formula & space group & system & experiment & method & remark & ΔEf [eV per atom] \\
\hline
monoclinic cadmium aluminum gallium selenide (Cd2Al3GaSe8) & C2 & - & - & PET-OMat-S+D3(BJ) (machine-learned potential) & - & -0.7 \\
monoclinic ruthenium nickel germanide (RuNiGe2) & P2_1 & - & - & DFT-PBEsol & doubtful: it includes the strain energy of another functional's geometry & -0.3 \\
monoclinic Sb4Se3Te3 & C2/m & 2D sheet, 1 monolayer & - & SevenNet-l3i5 (machine-learned potential) & doubtful: it includes the strain energy of another functional's geometry & -0.2 \\
trigonal GaInNAs & P3m1 & - & - & DFT-PBEsol & - & -0.1 \\
monoclinic HfO2 & P2_1/c & - & formation enthalpy = -1144 kJ/mol (monoclinic) & PW91 & doubtful: it includes the strain energy of another functional's geometry & -3.7 \\
monoclinic aluminum indium gallium nitride (Al2InGa9N12) & Cm & - & - & rev-vdW-DF2 & doubtful: it includes the strain energy of another functional's geometry & -0.7 \\
Ga4TeSeS2 & - & sheet & - & WC & - & -0.5 \\
orthorhombic NbSi2C3 & Cmc2_1 & - & - & MACE-MPA-0 (machine-learned potential) & - & 0.0 \\
tetragonal iron arsenide (Fe2As) & P4/nmm & - & - & DFT-PBEsol & - & -0.1 \\
Ta5Sb3As & Cm & - & - & PET-OMAD-S (machine-learned potential) & - & -0.3 \\
rhombohedral GeSb2Te4 & R3m & - & GeSb2Te4 (phase not stated): formation enthalpy = -92 kJ/mol & DFT (LDA) & - & -0.1 \\
trigonal K3S2O & P3 & - & - & DFT-PBE & - & -1.0 \\
orthorhombic zirconium molybdenum silicide (ZrMoSi) & Fmmm & - & - & DFT-PBE & - & -0.5 \\
orthorhombic lead cadmium tin selenide (Pb3CdSn2Se6) & Cmmm & - & - & DFT (LDA) & doubtful: it includes the strain energy of another functional's geometry & -0.5 \\
tetragonal ThGeTe & I4/mmm & - & - & r2SCAN+SOC & doubtful: it includes the strain energy of another functional's geometry & -1.1 \\
clinopyroxene MgGeO3 & C2/c & - & MgGeO3 (phase not stated): formation enthalpy = -1208.3 kJ/mol (298 K) & DFT (LDA) & doubtful: it includes the strain energy of another functional's geometry & -2.4 \\
orthorhombic intermetallic BaSn & Cmcm & - & - & DFT-PBEsol & doubtful: it includes the strain energy of another functional's geometry & -0.7 \\
rhombohedral SnSi4C5 & R3m & - & - & DFT-PBEsol & - & 0.0 \\
monoclinic Zn2SSe & Cm & - & - & DFT-PBEsol & - & -0.7 \\
tetragonal cadmium indium gallium selenide (CdInGaSe4) & I-4 & - & - & revPBE & - & -0.6 \\
monoclinic scandium indium nitride (Sc5InN6) & C2/m & - & - & optB88-vdW & doubtful: it includes the strain energy of another functional's geometry & -1.8 \\
SnSi5Ge3C3 & Cm & - & - & PET-OMat-S (machine-learned potential) & - & 0.3 \\
Sn5Ge3Si2 & Cm & - & - & PW91 & doubtful: it includes the strain energy of another functional's geometry & 0.1 \\
orthorhombic NiPdGeSi & Pmc2_1 & - & - & DFT-PBEsol & - & -0.5 \\
CoCu5S8 & R-3m & - & - & DFT-r2SCAN & - & -0.2 \\
monoclinic Al5Sb2P2As & C2 & - & - & DFT-r2SCAN & doubtful: it includes the strain energy of another functional's geometry & -0.5 \\
Ni2Cl3Br & C2/m & sheet, 1 layer & - & rev-vdW-DF2 & - & -0.7 \\
orthorhombic AlGa2AsSb2 & Cmc2_1 & - & - & PBEsol+D3(BJ) & - & -0.1 \\
orthorhombic vanadium tungsten germanide (V2WGe6) & C222 & - & - & DFT-PBE & - & -0.1 \\
CoNiGeSi & Pmm2 & - & - & DFT (LDA) & doubtful: it includes the strain energy of another functional's geometry & -0.3 \\
Mg2ZnO3 & P21/m & - & - & vdW-DF & - & -2.5 \\
hexagonal ScY2Cs6As3Se3 & P-62m & - & - & DFT-PBEsol & - & -0.6 \\